{"formula": "Be1 H6 Na4", "sg": "Cc, No. 9", "xc": "DFT (r2SCAN)", "electron effective mass along a direction 12° from [100] [mₑ]": 1.4, "me* along b [mₑ]": 3.2, "electron effective mass at 12° from the normal to the ab plane [mₑ]": 3.6}
{"formula": "CaYb(CN2)I2", "sg": "Cm", "xc": "r²SCAN+rVV10", "me* at 2° from the (100) plane normal [mₑ]": 0.40, "me* along b [mₑ]": 1.4, "electron effective mass at 2° from the c axis [mₑ]": 2.1}
{"formula": "Cu2 K2 Pa1 Te4", "sg": "C2/m, No. 12", "xc": "r²SCAN+rVV10", "electron effective mass at 3° from the c axis [mₑ]": 0.61, "me* along b [mₑ]": 1.1, "me* at 3° from the (100) plane normal [mₑ]": 6.2}
{"formula": "Hf1 K2 S3", "sg": "Cmcm, No. 63", "xc": "r²SCAN+rVV10", "me* along c [mₑ]": 0.28, "electron effective mass along a [mₑ]": 1.6, "me* along b [mₑ]": 4.7}
{"formula": "K4P4O12·2H2O", "sg": "P-1", "xc": "DFT (r2SCAN)", "electron effective mass at 10° from the normal to the ab plane [mₑ]": 0.58, "me* perpendicular to that axis [mₑ]": 0.54}
{"formula": "Br14 Cs6 Fe3", "sg": "P1, No. 1", "xc": "r²SCAN+U+rVV10", "electron effective mass along a [mₑ]": 4.3}
{"formula": "C12H8CoN10", "sg": "C2/m, No. 12", "xc": "r²SCAN+rVV10", "me* at 16° from [10−1] [mₑ]": 5.0, "electron effective mass at 34° from the normal to the ab plane [mₑ]": 8.8, "me* along b [mₑ]": 34}
{"formula": "BaO (barium oxide)", "sg": "P63/mmc, No. 194", "xc": "DFT (r2SCAN)", "me* in the ab plane [mₑ]": 0.63, "me* along c [mₑ]": 0.67, "expt.": "BaO (phase not stated): electron mass 0.59 m_e (600 K, Hall mobility), electron mass 0.86 m_e (500 to 700 K, polaron, Hall mobility)"}
{"formula": "Co4 La1 O12 Sr3", "sg": "Pm, No. 6", "xc": "r²SCAN+U", "electron effective mass along a [mₑ]": 12}
{"formula": "Rb3 Sm1 Tb2 Te6", "sg": "C2/m, No. 12", "xc": "r²SCAN+rVV10", "electron effective mass along a [mₑ]": 0.42, "me* along b [mₑ]": 0.42, "electron effective mass perpendicular to the ab plane [mₑ]": 0.72}
{"formula": "Cl5 Hg1 Mo1", "sg": "P-1, No. 2", "xc": "r²SCAN+U+rVV10", "electron effective mass along a direction 3° from [100] [mₑ]": 4.2, "me* at 20° from [01−1] [mₑ]": 31}
{"formula": "KBa4Bi3O", "sg": "I4/mcm", "xc": "r²SCAN+rVV10", "me* in the ab plane [mₑ]": 0.55, "me* along c [mₑ]": 4.0}
{"formula": "C1 K1 Li1 Mn1 O7 P1", "sg": "P21, No. 4", "xc": "r²SCAN+U", "me* along b [mₑ]": 0.47}
{"formula": "YAg3P2S8", "sg": "C2/c", "xc": "DFT (r2SCAN)", "me* along c [mₑ]": 0.72, "me* along b [mₑ]": 0.79, "electron effective mass perpendicular to the bc plane [mₑ]": 1.9}
{"formula": "Ba1 Se3 V1", "sg": "P21/m, No. 11", "xc": "r²SCAN+rVV10", "me* along b [mₑ]": 0.92, "me* at 8° from the (100) plane normal [mₑ]": 1.8, "electron effective mass at 8° from the c axis [mₑ]": 4.2}
{"formula": "IrSbAs", "sg": "P21/c", "xc": "DFT (r2SCAN)", "me* along b [mₑ]": 0.30, "electron effective mass along [10−1] [mₑ]": 0.38, "electron effective mass along [101] [mₑ]": 1.2}
{"formula": "NiU2O6", "sg": "P321", "xc": "r²SCAN+U", "me* in the ab plane [mₑ]": 22, "me* along c [mₑ]": 11}
{"formula": "N1 O4 Pr1", "sg": "Aem2, No. 39", "xc": "r²SCAN+rVV10", "me* along b [mₑ]": 2.0, "me* along c [mₑ]": 4.5, "electron effective mass along a [mₑ]": 7.3}
{"formula": "Rb2Tl3GaBr6", "sg": "C2/m", "xc": "r²SCAN+rVV10", "me* along b [mₑ]": 0.35, "me* along c [mₑ]": 0.37, "electron effective mass perpendicular to the bc plane [mₑ]": 2.1}
{"formula": "C14H18MgO6", "sg": "P21/c, No. 14", "xc": "r²SCAN+rVV10", "me* along b [mₑ]": 3.4, "electron effective mass along a direction 9° from [100] [mₑ]": 7.5, "electron effective mass at 9° from the normal to the ab plane [mₑ]": 20}
{"formula": "Na2 Pr1 Se4 Sm1", "sg": "P2/m, No. 10", "xc": "r²SCAN+rVV10", "electron effective mass along a direction 6° from [100] [mₑ]": 0.46, "me* along b [mₑ]": 0.48, "electron effective mass at 6° from the normal to the ab plane [mₑ]": 0.66}
{"formula": "H4 Mg2 Ru1", "sg": "Cmcm, No. 63", "xc": "DFT (r2SCAN)", "electron effective mass along a [mₑ]": 0.65, "me* along b [mₑ]": 0.96, "me* along c [mₑ]": 1.0}
{"formula": "Cs2 Li1 Se4 V1", "sg": "Fddd, No. 70", "xc": "r²SCAN+rVV10", "electron effective mass along a [mₑ]": 1.2, "me* along b [mₑ]": 2.2, "me* along c [mₑ]": 3.6}
{"formula": "Br8 Na1 Pb2 Sb1", "sg": "P2/m, No. 10", "xc": "r²SCAN+rVV10", "me* at 10° from [10−1] [mₑ]": 0.56, "me* at 13° from [101] [mₑ]": 1.1, "me* along b [mₑ]": 6.5}
{"formula": "ordered Mg0.5Cd0.5O", "sg": "R-3m, No. 166", "xc": "DFT (r2SCAN)", "me* in the ab plane [mₑ]": 0.27, "me* along c [mₑ]": 0.24}
{"formula": "Al1 Ba2 Te5 Ti1", "sg": "Cmc21, No. 36", "xc": "r²SCAN+rVV10", "electron effective mass along a [mₑ]": 10, "me* along c [mₑ]": 11, "me* along b [mₑ]": 48}
{"formula": "MoCl2", "sg": "Cmce", "xc": "r²SCAN+U+rVV10", "me* along c [mₑ]": 19, "me* along b [mₑ]": 21}
{"formula": "TiNb(PO4)3 (niobium titanium phosphate)", "sg": "R3c, No. 161", "xc": "DFT (r2SCAN)", "me* in the ab plane [mₑ]": 6.5, "me* along c [mₑ]": 5.5}
{"formula": "ordered BaSe0.5S0.5", "sg": "Pmmn, No. 59", "xc": "r²SCAN+rVV10", "me* along b [mₑ]": 0.41, "electron effective mass along a [mₑ]": 0.44, "me* along c [mₑ]": 0.45}
{"formula": "F1 In1 O3 Se1", "sg": "P21/m, No. 11", "xc": "DFT (r2SCAN)", "me* along b [mₑ]": 0.41, "me* at 10° from [10−1] [mₑ]": 0.53, "me* at 12° from [101] [mₑ]": 1.4}
{"formula": "C10H18O4S2", "sg": "P21/c", "xc": "r²SCAN+rVV10", "electron effective mass along a direction 20° from [100] [mₑ]": 16, "me* at 20° from [101] [mₑ]": 26, "me* along b [mₑ]": 30}
{"formula": "KTl2TaSe4", "sg": "I-42m", "xc": "r²SCAN+rVV10", "me* in the ab plane [mₑ]": 1.4, "me* along c [mₑ]": 1.4}